- orthorhombic NiPt₃Te₄ (space group No. 69), +3% biaxial strain parallel to (001): WC DOS within ~0.2 eV of E_F 0.237 states/eV per atom
- tetragonal Sr₂Rh₂GeSi (space group No. 99), -2% biaxial strain parallel to (001): MS2 DOS within ~0.2 eV of E_F 0.511 states/eV per atom
- Hf3S5Te (space group P3m1), +1.2% biaxial strain in the (0001) plane: vdW-DF-cx DOS within ~0.2 eV of E_F 0.215 states/eV per atom
- Mo4AlGeC2 (space group P-6m2): r²SCAN DOS within ~0.2 eV of E_F 0.540 states/eV per atom, G_VRH 104.9 GPa, E_VRH 269.7 GPa, C11 321.7 GPa, C12 110.3 GPa, C13 171.6 GPa
- orthorhombic Gd₃Sn₇ (space group No. 65): HSEsol DOS within ~0.2 eV of E_F 0.319 states/eV per atom, spin polarization around the Fermi energy -3.17 %, maximum site-projected spin moment 7.138 μB
- trigonal Zr₂MoSiC₄ (space group No. 156): vdW-DF3-opt2 DOS within ~0.2 eV of E_F 0.397 states/eV per atom
- trigonal Sn₅C₃Ge₂ (space group No. 156): PBEsol DOS within ~0.2 eV of E_F 0.170 states/eV per atom
- LaPtAlGe (space group Cmcm), -1% uniaxial strain along [010]: TM DOS within ~0.2 eV of E_F 0.613 states/eV per atom
- C2GeSi (space group R3m), at 2 GPa: GFN1-xTB (tight binding) DOS within ~0.2 eV of E_F 0.303 states/eV per atom
- TaCoNi2 (space group Amm2): SCAN DOS within ~0.2 eV of E_F 0.368 states/eV per atom
- tetragonal Fe₂WCSn (space group No. 123), (001) in-plane biaxial strain of +2%, no out-of-plane cell relaxation: PBEsol DOS within ~0.2 eV of E_F 0.645 states/eV per atom, spin polarization around the Fermi energy -46.97 %, maximum site-projected spin moment 1.902 μB, M_orb for the most magnetic atomic species 0.081 μB, strain-induced change in total energy 15.27 meV atom⁻¹, average in-plane stress (tensile positive) 9.385 GPa
- tetragonal Sc₅PdAl₄ (space group No. 123): AM05 (remark: doubtful) DOS within ~0.2 eV of E_F 0.409 states/eV per atom
- FeCo3B4 (space group Pm), -1.5% uniaxial strain along [010]: OFR2 DOS within ~0.2 eV of E_F 0.432 states/eV per atom, spin polarization around the Fermi energy -42.22 %, maximum site-projected spin moment 1.107 μB
- Mn3Co4Ga (space group P4/mmm): PBEsol DOS within ~0.2 eV of E_F 0.628 states/eV per atom, spin polarization around the Fermi energy 92.92 %, maximum site-projected spin moment 2.832 μB, magnetocrystalline anisotropy K per atom (K > 0 for an easy axis) -0.007 meV atom⁻¹, magnetocrystalline anisotropy constant K (K > 0 for an easy axis) -0.104 MJ/m³, M_orb for the most magnetic atomic species 0.015 μB
- LaNiAs2 (space group P4/nmm), +2% biaxial strain in the (001) plane: HISS+SOC DOS within ~0.2 eV of E_F 0.355 states/eV per atom, strain-induced change in total energy 8.362 meV atom⁻¹, average in-plane stress (tensile positive) 3.092 GPa
- tetragonal CrFeNi₆ (space group No. 123): MVS DOS within ~0.2 eV of E_F 0.978 states/eV per atom, spin polarization around the Fermi energy 14.47 %, maximum site-projected spin moment 3.119 μB
- tetragonal Ti₂Co₃Al (space group No. 123), -2.25% biaxial strain parallel to (001): HSE12s (remark: doubtful) DOS within ~0.2 eV of E_F 0.352 states/eV per atom, spin polarization around the Fermi energy 32.83 %, maximum site-projected spin moment 1.778 μB
- Ba4Mg3Zn (space group P4/mmm): r²SCAN DOS within ~0.2 eV of E_F 0.812 states/eV per atom, G_VRH 11.77 GPa, E_VRH 28.94 GPa, C11 27.62 GPa, C12 11.11 GPa, C13 14.37 GPa
- cubic Nb₃Ag (space group No. 223): r²SCAN-L DOS within ~0.2 eV of E_F 1.481 states/eV per atom
- hexagonal Mg₆MnAs₂ (space group No. 189), uniaxial [0001] strain of +1.5%, laterally clamped: HSE06 DOS within ~0.2 eV of E_F 0.196 states/eV per atom, spin polarization around the Fermi energy -75.53 %, maximum site-projected spin moment 4.253 μB
- monoclinic VNi₂Si (space group No. 11): PBEsol DOS within ~0.2 eV of E_F 0.703 states/eV per atom
- tetragonal Ba₂WCuO₆ (space group No. 139), (001) in-plane biaxial strain of +2%, no out-of-plane cell relaxation: PBEsol DOS within ~0.2 eV of E_F 0.200 states/eV per atom, spin polarization around the Fermi energy -44.17 %, maximum site-projected spin moment 0.568 μB, strain-induced change in total energy 10.21 meV atom⁻¹, average in-plane stress (tensile positive) 6.016 GPa
- MnCoSb3 (space group Cmmm): r²SCAN+rVV10 DOS within ~0.2 eV of E_F 0.479 states/eV per atom, spin polarization around the Fermi energy 5.58 %, maximum site-projected spin moment 3.906 μB
- orthorhombic Ta₃VCo₂ (space group No. 42): r²SCAN+SOC DOS within ~0.2 eV of E_F 0.891 states/eV per atom